DFT results

Formula & Symmetry & Method & ΔE$_{f}$ [eV/atom] \\
\hline
CaMgPd & Pnma & PET-OMAD-S (machine-learned potential) & -0.58 \\